Simulation summary

Formula & Space group & Case & Functional & Remark & Result \\
\hline
ZrB$_{2}$ (zirconium boride) & P6/mmm & dissolved Li, chemical-potential range limited by precipitation of the pure elements or by vacancies forming spontaneously, without other compounds as competing phases & DFT (r2SCAN) & not checked against measurements; may not be converged with the cell's size; this route is in doubt & equilibrium E$_{a}$ for interstitial diffusion from the ground-state site, Zr-rich 3.85 eV; equilibrium E$_{a}$ for interstitial diffusion from the ground-state site, B-rich 7.05 eV \\
a-In–Ga–Zn–O with cation ratio In:Ga:Zn = 10:1:1 & - & In atom (bonded to 6 O; 3.78 Å from the defect) at interstitial H (charge -1; as a hydroxyl; nearest metals In at 2.7 Å, In at 2.8 Å, Zn at 2.9 Å, In at 3.2 Å and In at 3.3 Å) & DFT (r2SCAN) & such values missed their lab check, which had only other elements; a learned potential made the glass; it may ionize in a larger cell; metals trap two of the electrons, and in HSE06 such forms are almost never as stable as charge +1 & ¹¹⁵In quadrupolar coupling constant C_Q -320 MHz; η (EFG) 0.61 \\
alpha-aluminium oxide & - & Au interstitial defect (Au$_\text{i}$), charge 0, spin 1/2, about C1 symmetry, nucleus: O with 3 Al at 1.82 to 1.99 Å and 1 Au at 2.13 Å, 2.13 Å from the atom with the most spin & hybrid DFT (HSE06) & this charge is never the stable one & p contribution to the site's PAW-sphere spin magnetisation 0.110 electrons \\
amorphous Ga-Zn-O with Ga:Zn = 1:5 & - & O atom (bonded to 1 Ga and 2 Zn at 1.81 to 1.95 Å), quenched structure 3, no defects & r²SCAN with semicore states & such values missed their lab check; a learned potential made the glass & C_Q (e²qQ/h) of ¹⁷O -4.61 MHz \\